First-principles data

## La₃AlTl₃Sn₂ (space group Cm, monoclinic)
optB88-vdW results
remark: doubtful: it includes the strain energy of another functional's geometry
formation energy referenced to the C2/m phases of La₃Tl₄Sn₂ and La₃Al₄Sn₂: 26.95 meV atom⁻¹